Simulation summary

compound & space group & case & functional & frequency below which heat is carried (50%) [cm-1] & frequency below which heat is carried (90%) [cm-1] \\
\hline
Bi$_{2}$CaSr$_{2}$ & P$\bar{3}$m1 & 600 K & r²SCAN+rVV10 & 29 & 117 \\
BaYTe2F & P4/mmm & at 300 K & r²SCAN+rVV10 & 101 & 169 \\
Mg2Se3O8 & C2/c & at 300 K & r2SCAN & 47 & 246 \\
type-I clathrate Si & Pm$\bar{3}$n & 600 K & r2SCAN & 69 & 127 \\
MgNa$_{2}$GeO$_{4}$ & Pc & 300 K & r2SCAN & 62 & 152 \\
Ba2P2O7 & Pnma & at 600 K & r2SCAN & 45 & 163 \\
NbFeNi$_{2}$O$_{6}$ & R3 & 600 K & r²SCAN+U & 75 & 198 \\
CaGeF$_{6}$ & R$\bar{3}$ & 300 K & r2SCAN & 43 & 343 \\
Ga$_{2}$MnTe$_{3}$S & P1 & 300 K & r²SCAN+rVV10 & 32 & 62 \\
InHf3F15 & R-3c & at 300 K & r2SCAN & 62 & 174 \\
RuBiBaO$_{6}$ & P312 & 600 K & r2SCAN & 51 & 145 \\
AgYSrTe$_{2}$S & Cmcm & 300 K & r²SCAN+rVV10 & 35 & 102 \\